Computed values

* Sr3Mg4Y (P4/mmm), neutral Mg-on-Sr antisite (next to 8 Mg, 5 Sr and 1 Y), 32-atom cell, from the pure elements: hybrid DFT (HSE06) (remark: doubtful: it includes the strain energy of another functional's geometry) formation enthalpy 0.40 eV